Computed values

formula; space group; system; theory; result
rhombohedral F6Mn2Ni; R3, No. 146; -; r2SCAN+U; "volumetric mass density 3.93 g/cm^3; E_hull (compound itself excluded from the hull) 78 meV/atom"
Cs3NiGeO5; Cm; -; r2SCAN+U; volume 25.3 Å³/atom
cubic Fe2Mg; Fd-3m, No. 227; -; DFT (PBE); formation enthalpy 0.09 eV/atom
Os2HfSi; Fm-3m; -; r2SCAN meta-GGA; computed minimum direct band gap 0.85 eV
rhombohedral As4U3; R-3m, No. 166; -; DFT (PBE); "volumetric mass density 9.13 g/cm^3; E_hull (compound itself excluded from the hull) 319 meV/atom; energy of cohesion 4.83 eV/atom; DOS at E_F 0.87 per eV per atom"
Ba3Ag2Zn2Sb4; P-3m1; -; r2SCAN+rVV10; "volumetric mass density 6.21 g/cm^3; E_hull (compound itself excluded from the hull) 38 meV/atom; energy of cohesion 3.28 eV/atom; DOS at E_F 0.05 per eV per atom"
monoclinic Al3C3Cr4Sc2; C2/m, No. 12; -; r2SCAN meta-GGA; magnetic moment per atom 0.00 μB/atom
monoclinic BaLu2Se4; P2/m, No. 10; -; HSEsol; formation enthalpy -2.15 eV/atom
monoclinic Cl14Cs2La3Y; P2_1/m, No. 11; -; HSE06 hybrid DFT; computed band gap E_g 5.77 eV
ScCoH6; R-3m; -; DFT (PBEsol); formation enthalpy -0.25 eV/atom
cubic Fe4MgTa; F-43m, No. 216; -; r2SCAN meta-GGA; "volumetric mass density 8.91 g/cm^3; E_hull (compound itself excluded from the hull) 68 meV/atom; energy of cohesion 4.70 eV/atom; DOS at E_F 0.39 per eV per atom"
tetragonal Ba4Cu3FeO8; P4_2/mmc, No. 131; -; HSE06 hybrid DFT; computed band gap E_g 2.57 eV
hexagonal Ca5Pb3; P6_3/mcm, No. 193; -; DFT (PBE); "volumetric mass density 5.07 g/cm^3; E_hull (compound itself excluded from the hull) 20 meV/atom; energy of cohesion 2.83 eV/atom; DOS at E_F 0.79 per eV per atom"
monoclinic CdKNaTe2; P2/m, No. 10; -; HSE06 hybrid DFT; computed minimum direct band gap 2.02 eV
Mg2ZrI6; P21/m; -; r2SCAN+rVV10; volume 33.5 Å³/atom
orthorhombic Mo5Na2O14; Immm, No. 71; nonmagnetic calculation; r2SCAN meta-GGA; "volumetric mass density 4.89 g/cm^3; energy of cohesion 5.44 eV/atom; DOS at E_F 0.265 per eV per atom"